DFT results

With HSE06 on r2SCAN+rVV10 geometries, we obtain for a vacuum-separated ZrO$_{2}$ (110) slab containing 3 cation planes and constructed from the cubic structure (space group Fm-3m) (symmetry-restricted, without adsorbates) (remark: not checked against measurements; keeps its phase only while its symmetry is held; the k-mesh can miss a band edge) an electron affinity measured from the bulk E$_{C}$ to the mean of the two surface vacuum levels of 1.28 eV. Calculations on an M-phase (P21/c) HfO$_{2}$ (110) film with 8 layers of metal ions and vacuum on both sides (biaxial strain ε = +1.5%, bare surfaces) with one-shot HSE06 on r2SCAN+rVV10 orbitals and geometries (remark: not checked against measurements; the k-mesh can miss a band edge) yield an electron affinity measured from the bulk E$_{C}$ to the mean of the two surface vacuum levels of 1.16 eV.